Calculated properties

[PBEsol] chalcopyrite CuGaTe2 in I-42d, Pt substituting for Cu, 1 in 8: theoretical gap between filled and empty levels = 0.000 eV
[r²SCAN+rVV10] stannite Cu2HgGeS4 in I-42m, tin-on-mercury substitution, on 1 of 4 sublattice sites: theoretical gap between filled and empty levels = 0.000 eV
[r2SCAN] In4Ga3Sb7 in Cm, neutral gallium vacancy (site 1 of 3), 42 atoms per supercell: theoretical gap between filled and empty levels = 0.000 eV
[optB88-vdW] In5GaP4Sb2 in C222, neutral Sb-on-In antisite (site 1 of 3), 24-atom cell: theoretical gap between filled and empty levels = 0.000 eV